First-principles data

## Sc4N2Se3 in C2/m
r²SCAN results
first moment of the normalized scandium partial phonon density of states: 239 cm-1
first moment of the normalized nitrogen partial phonon density of states: 485 cm-1
first moment of the normalized selenium partial phonon density of states: 143 cm-1

## LaY3S6 in P2_1/m
r²SCAN results
first moment of the normalized lanthanum partial phonon density of states: 109 cm-1
first moment of the normalized yttrium partial phonon density of states: 145 cm-1
first moment of the normalized sulfur partial phonon density of states: 227 cm-1

## Y2Se3 in Fddd
r2SCAN+rVV10 results
first moment of the normalized yttrium partial phonon density of states: 145 cm-1
first moment of the normalized selenium partial phonon density of states: 138 cm-1

## CsGdMnSe3 in Cmcm
r2SCAN+rVV10 results
first moment of the normalized cesium partial phonon density of states: 56 cm-1
first moment of the normalized gadolinium partial phonon density of states: 104 cm-1
first moment of the normalized manganese partial phonon density of states: 172 cm-1
first moment of the normalized selenium partial phonon density of states: 133 cm-1

## LiTiO(PO4) in Pnma
r²SCAN results
first moment of the normalized lithium partial phonon density of states: 316 cm-1
first moment of the normalized titanium partial phonon density of states: 341 cm-1
first moment of the normalized phosphorus partial phonon density of states: 646 cm-1
first moment of the normalized oxygen partial phonon density of states: 500 cm-1

## Li2RhIn in F-43m
r²SCAN results
first moment of the normalized lithium partial phonon density of states: 329 cm-1
first moment of the normalized rhodium partial phonon density of states: 122 cm-1
first moment of the normalized indium partial phonon density of states: 118 cm-1

## B2 NiAl in Pm-3m
r²SCAN results
first moment of the normalized nickel partial phonon density of states: 170 cm-1
first moment of the normalized aluminum partial phonon density of states: 307 cm-1

## CsGaTiO4 in Cm
r²SCAN results
first moment of the normalized cesium partial phonon density of states: 52 cm-1
first moment of the normalized gallium partial phonon density of states: 248 cm-1
first moment of the normalized titanium partial phonon density of states: 388 cm-1
first moment of the normalized oxygen partial phonon density of states: 413 cm-1

## B33 HfNi
r²SCAN results
first moment of the normalized hafnium partial phonon density of states: 112 cm-1
first moment of the normalized nickel partial phonon density of states: 179 cm-1

## Tb3SbO7 in Cmcm
r²SCAN results
first moment of the normalized terbium partial phonon density of states: 134 cm-1
first moment of the normalized antimony partial phonon density of states: 251 cm-1
first moment of the normalized oxygen partial phonon density of states: 431 cm-1

## NaCu3Ru4O12 in Im-3
r²SCAN results
first moment of the normalized sodium partial phonon density of states: 158 cm-1
first moment of the normalized copper partial phonon density of states: 240 cm-1
first moment of the normalized ruthenium partial phonon density of states: 245 cm-1
first moment of the normalized oxygen partial phonon density of states: 445 cm-1

## Ba5Bi3O in I4/mcm
r2SCAN+rVV10 results
⟨ω_ph⟩: 96 cm-1
θ_D (from mean phonon frequency): 183 K
largest phonon band gap: 135 cm-1
phonon zero-point energy E_ZP: 17.8 meV per atom
specific heat c_v at 298 K: 0.164 J/g·K

## Cu2MnGeSe4 in Pmn2_1
r²SCAN results
first moment of the normalized copper partial phonon density of states: 119 cm-1
first moment of the normalized manganese partial phonon density of states: 155 cm-1
first moment of the normalized germanium partial phonon density of states: 191 cm-1
first moment of the normalized selenium partial phonon density of states: 154 cm-1

## Li3RuO4 in P2/c
r²SCAN results
first moment of the normalized lithium partial phonon density of states: 341 cm-1
first moment of the normalized ruthenium partial phonon density of states: 259 cm-1
first moment of the normalized oxygen partial phonon density of states: 432 cm-1

## H2O in Cmc21
r2SCAN+rVV10 results
first moment of the normalized hydrogen partial phonon density of states: 1707 cm-1
first moment of the normalized oxygen partial phonon density of states: 381 cm-1

## Mn2CrTaO6 in R3
r2SCAN+U results
first moment of the normalized manganese partial phonon density of states: 186 cm-1
first moment of the normalized chromium partial phonon density of states: 310 cm-1
first moment of the normalized tantalum partial phonon density of states: 173 cm-1
first moment of the normalized oxygen partial phonon density of states: 438 cm-1

## Ba3Si6O9N4 in P3
r²SCAN results
first moment of the normalized barium partial phonon density of states: 98 cm-1
first moment of the normalized silicon partial phonon density of states: 566 cm-1
first moment of the normalized oxygen partial phonon density of states: 473 cm-1
first moment of the normalized nitrogen partial phonon density of states: 676 cm-1

## SrIn2As2 in P63/mmc
r2SCAN+rVV10 results
⟨ω_ph⟩: 129 cm-1
θ_D (from mean phonon frequency): 248 K
largest phonon band gap: 12 cm-1
phonon zero-point energy E_ZP: 24.1 meV per atom
specific heat c_v at 298 K: 0.257 J/g·K

## In4SnSe8 in R3m
r2SCAN+rVV10 results
first moment of the normalized indium partial phonon density of states: 113 cm-1
first moment of the normalized tin partial phonon density of states: 124 cm-1
first moment of the normalized selenium partial phonon density of states: 140 cm-1

## Sr2FeCrAsO3 in P4/nmm
r²SCAN results
first moment of the normalized strontium partial phonon density of states: 141 cm-1
first moment of the normalized iron partial phonon density of states: 194 cm-1
first moment of the normalized chromium partial phonon density of states: 301 cm-1
first moment of the normalized arsenic partial phonon density of states: 170 cm-1
first moment of the normalized oxygen partial phonon density of states: 384 cm-1

## Sc2(TeO3)3 in P6_3/m
r²SCAN results
first moment of the normalized scandium partial phonon density of states: 285 cm-1
first moment of the normalized tellurium partial phonon density of states: 187 cm-1
first moment of the normalized oxygen partial phonon density of states: 417 cm-1

## Bi2TiO5 in Cmc2_1
r²SCAN results
first moment of the normalized bismuth partial phonon density of states: 102 cm-1
first moment of the normalized titanium partial phonon density of states: 373 cm-1
first moment of the normalized oxygen partial phonon density of states: 374 cm-1

## Ga2(SeO4)3 in R-3
r²SCAN results
first moment of the normalized gallium partial phonon density of states: 221 cm-1
first moment of the normalized selenium partial phonon density of states: 350 cm-1
first moment of the normalized oxygen partial phonon density of states: 464 cm-1

## ScTaO4 in P21/c
r²SCAN results
first moment of the normalized scandium partial phonon density of states: 268 cm-1
first moment of the normalized tantalum partial phonon density of states: 170 cm-1
first moment of the normalized oxygen partial phonon density of states: 447 cm-1

## BaAg2GeSeS3 in P1
r2SCAN+rVV10 results
first moment of the normalized silver partial phonon density of states: 72 cm-1
first moment of the normalized barium partial phonon density of states: 82 cm-1
first moment of the normalized germanium partial phonon density of states: 209 cm-1
first moment of the normalized selenium partial phonon density of states: 143 cm-1
first moment of the normalized sulfur partial phonon density of states: 232 cm-1

## paralaurionite (Pb(OH)Cl)
r2SCAN+rVV10 results
first moment of the normalized lead partial phonon density of states: 72 cm-1
first moment of the normalized oxygen partial phonon density of states: 369 cm-1
first moment of the normalized hydrogen partial phonon density of states: 1594 cm-1
first moment of the normalized chlorine partial phonon density of states: 120 cm-1

## MgBe2As2 in P-3m1
r²SCAN results
first moment of the normalized magnesium partial phonon density of states: 193 cm-1
first moment of the normalized beryllium partial phonon density of states: 410 cm-1
first moment of the normalized arsenic partial phonon density of states: 167 cm-1

## ordered Ge0.5Si0.5O2 in I-4
r²SCAN results
first moment of the normalized germanium partial phonon density of states: 307 cm-1
first moment of the normalized silicon partial phonon density of states: 599 cm-1
first moment of the normalized oxygen partial phonon density of states: 522 cm-1

## Bi8Te3 in R-3m
r2SCAN+rVV10 results
first moment of the normalized bismuth partial phonon density of states: 72 cm-1
first moment of the normalized tellurium partial phonon density of states: 88 cm-1

## RbKAgF6 in Cm
r²SCAN results
first moment of the normalized rubidium partial phonon density of states: 89 cm-1
first moment of the normalized potassium partial phonon density of states: 98 cm-1
first moment of the normalized silver partial phonon density of states: 234 cm-1
first moment of the normalized fluorine partial phonon density of states: 253 cm-1

## CaYCuTe3 in P21/m
r2SCAN+rVV10 results
first moment of the normalized calcium partial phonon density of states: 147 cm-1
first moment of the normalized yttrium partial phonon density of states: 135 cm-1
first moment of the normalized copper partial phonon density of states: 101 cm-1
first moment of the normalized tellurium partial phonon density of states: 103 cm-1

## MnGaF5·2H2O in Imma
r2SCAN+U results
first moment of the normalized manganese partial phonon density of states: 191 cm-1
first moment of the normalized gallium partial phonon density of states: 259 cm-1
first moment of the normalized oxygen partial phonon density of states: 384 cm-1
first moment of the normalized hydrogen partial phonon density of states: 1675 cm-1
first moment of the normalized fluorine partial phonon density of states: 295 cm-1